Task: estimate the r²SCAN result for S3 Sb1 Sr1 in Pnma.
Answer: ε1 at 633 nm 5.5 and imaginary part of the relative permittivity at 633 nm 7.6

Task: estimate the r²SCAN result for Cr3RhIr2 in Imma.
Answer: Cr–Ir nearest-neighbor distance 2.65 Å and Cr–Rh nearest-neighbor distance 2.66 Å

Q: What does r²SCAN give for As2 Hf1 Ir2 Ti1 in Pm?
A: The average Bader charge of Hf is 1.79 e, the average Bader charge of Ti is 1.54 e, the average Bader charge of Ir is -1.31 e and the average Bader charge of As is -0.36 e.

Task: estimate the r²SCAN result for Al3 B1 Nb5 in P63/mcm.
Answer: ε1 at 633 nm -0.58 and imaginary part of the relative permittivity at 633 nm 28

Q: What does r2SCAN+rVV10 give for C4H8CaO10P2 in P2/c?
A: The Vzz at the Ca nucleus is -2.79 ×10²¹ V/m², the asymmetry parameter of the electric field gradient at Ca is 0.51, the absolute value of eQV_zz/h at the calcium nucleus is 2.75 MHz, the highest zero-field quadrupole resonance frequency of the Ca nuclei is 0.573 MHz, the Vzz at the P nucleus is 4.04 ×10²¹ V/m² and the asymmetry parameter of the electric field gradient at P is 0.12.

Q: What does r²SCAN give for Na (sodium) in P63/mmc?
A: The absorptive part of the interband relative permittivity at 3 eV is 0.07 and the absorptive part of the interband relative permittivity at 5 eV is 0.04.

Task: estimate the r2SCAN shifted to the HSE06 gap result for As1 Ba1 F1 Mg1 in P4/nmm.
Answer: static refractive index n(0) 2.42, clamped-ion dielectric permittivity ε(∞) 5.87, refractive index at a wavelength of 589 nm 2.63, Δn (long-wavelength limit) 0.083, double refraction for 589 nm light 0.122 and photon energy at which the direct absorption coefficient reaches 1 μm⁻¹ 2.99 eV

Task: estimate the r²SCAN result for Al1 Fe6 Hf5 in Immm.
Answer: occupation n_5d per Hf atom 3.2, occupied Hf 5d band center relative to the Fermi level -2.31 eV, occupation n_3d per Fe atom 7.0, occupied Fe 3d band center relative to the Fermi level -1.40 eV, occupation n_3p per Al atom 2.4 and occupied Al 3p band center relative to the Fermi level -3.10 eV

Q: What does r2SCAN+rVV10 give for ordered BiSb0.5As1.5 in Pmmn?
A: The unscreened Drude plasma energy is 2.88 eV, the lowest bare plasma energy over all polarisations is 2.00 eV, the lowest-energy plasmon is 16.27 eV, the localized surface plasmon resonance quality factor −ε1/ε2 at 633 nm is 2.1, the solar absorptivity of the opaque material is 12 % and the luminous transmittance of a 10 nm thick film is 12 %.

Task: estimate the r2SCAN+rVV10 result for Ni2PdTe6 in P-31m.
Answer: L* value 87, CIELAB red-green coordinate a* -2, CIE b* 6 and CIELAB chroma C* 7

Task: estimate the r2SCAN+rVV10 result for C5H6BrNO4S in P21/c.
Answer: E_hull 467 meV/atom, cohesive energy (E_coh) 4.33 eV atom⁻¹ and D_calc 2.11 g/cm3

Task: estimate the r²SCAN result for Cd1 F6 Rh1 in R-3.
Answer: Vzz at the Cd nucleus -1.17 ×10²¹ V/m², asymmetry parameter of the electric field gradient at Cd 0.00, Vzz at the Rh nucleus 24.3 ×10²¹ V/m², asymmetry parameter of the electric field gradient at Rh 0.00, Vzz at the F nucleus 17.4 ×10²¹ V/m² and asymmetry parameter of the electric field gradient at F 0.11